Computed values

isolated neutral Ni–Cs atom pair, lowest electronic state found, relative to the separate atoms
functional: scalar-relativistic Hartree-Fock
remark: not checked against measurements
V(r = 1.3 Å): 43.32 eV
V(r = 1.4 Å): 29.34 eV
V(r = 1.5 Å): 20.41 eV
V(r = 1.6 Å): 14.71 eV
V(r = 1.8 Å): 8.877 eV
V(r = 2 Å): 5.606 eV

solid B3N3H6 (SMILES B1NBNBN1), molecular crystal, space group P43212, 4 formula units per primitive cell
functional: r²SCAN+rVV10//rev-vdW-DF2
remark: the same calculation in rev-vdW-DF2 missed its lab check on differences between like compounds
electronic energy change on sublimation (no vibrational terms): 57.6 kJ mol⁻¹
molar sublimation enthalpy Δ_subH_m(298 K): 53.0 kJ mol⁻¹

gas-phase dissociative ionization e⁻ + Al(iPr)Cl2 → AlCl2 + iPr⁺ + 2 e⁻
functional: B2GP-PLYP-D3(BJ)//ωB97X-D3(BJ)
remark: not checked against measurements
thermochemical threshold at 0 K: 10.40 eV

initially bare Si0.5Ge0.5(100), with buckled dimers (p(2×2)), after adsorbing 9.8 F per nm², removal of one surface atom as SiF4(g), 1.23 nm² cell
functional: RPBE//r²SCAN+rVV10
remark: not checked against measurements; a rebuilt layer, which a real surface needn't reach; an upper bound; one random arrangement of the alloy
minimum removal energy over the sites sampled, any ligands coming from the surface: 0.80 eV

F atom loss from gaseous MoO2F to form MoO2
functional: ωB97M-V//ωB97X-D3(BJ)
remark: not checked against measurements
bond dissociation energy at 0 K: 5.85 eV

tetragonal PbTiO3 (space group P4mm), interstitial Al
functional: HSE06 hybrid DFT
remark: a lower state may be missing; the host's gap is unsure; this method missed its lab check
(2+/3+) charge transition level above the VBM: 2.50 eV
(2+/3+) charge transition level below the CBM: 0.64 eV

second intermediate in the aqueous cleavage of the Ge-O bond of GeCl3-OGeH3 (a cluster model of GeO2) by HF with H3O⁺, 3 further explicit waters, etchant at 1 mol/L, its parts already together, associative path; at this point: adduct
functional: B3LYP-D4/C-PCM
d(Ge–O) for the bond to the leaving group: 1.845 Å
Ge–F distance to the incoming group: 1.877 Å
angle between the newly formed bond and the leaving-group bond: 85 °

trisilylamine adsorbed on bare Ir(111), coverage 0.98 per nm², reacted: split into Si3NH3 (on Ir) and 6 × H (on Ir), 6 Si-H bonds opened
functional: vdW-DF2
remark: the same calculation in r2SCAN+rVV10 missed its lab check
reaction energy for chemisorption from the gas, with reaction at the surface (negative = exothermic): -3.29 eV

hafnon (HfSiO4), P-on-Si substitution (P_Si), net spin 0 μB at charge -1 and 1 μB at charge -2
functional: r2SCAN meta-GGA
remark: it has rearranged away from the named sites; one charge is never the lowest (negative U); one charge would lose its carrier to a band; from an extrapolated curve; such values missed their lab check
E(q = -2, R_eq of q = -1) − E(q = -2, R_eq of q = -2): 2.11 eV
Huang–Rhys factor S for relaxation in charge state -2 from the geometry of charge state -1: 52

amorphous InGaZnO4 with a low mass density of 4.75 g cm⁻³, O atom (bonded to 2 Ga and 1 Zn; 3.58 Å from the defect) at interstitial H (charge -1; as H on metal; nearest metals Ga at 1.5 Å and In at 3.3 Å)
functional: r2SCAN meta-GGA
remark: such values missed their lab check; a learned potential made the glass; usually not the lowest form at this charge
¹⁷O QCC (C_Q): 3.97 MHz
electric-field-gradient (EFG) asymmetry η: 0.88

Ru(0001) with its terrace covered by 1.0 F per nm², etch step *Ru + *F → RuF(g) (the Ru is an adatom, and takes F from the terrace), 1.01 nm² cell
functional: rev-vdW-DF2//r²SCAN+rVV10
remark: not checked against measurements; its electronic state is in doubt
ΔE_rxn before desorption of the products: 0.16 eV
ΔE_reaction (product adsorbed, most stable form found): -0.76 eV

GaN(0001) with adsorbed H, reaction H2O(g) + H* → OH* + H2(g) (exchange with a surface group; the molecule's H atom bonds to the surface group's H atom, and the rest of the molecule stays on the surface) at a surface Ga atom, H on three top atoms in four, 1.05 nm² cell
functional: rev-vdW-DF2//r²SCAN+rVV10
remark: not checked against measurements; a higher saddle may lie on the way; the saddle covers only part of the step
activation energy from the adsorbed state: 0.83 eV
apparent barrier referenced to separated reactants: -0.35 eV
reverse reaction barrier relative to the adsorbed product state: 0.19 eV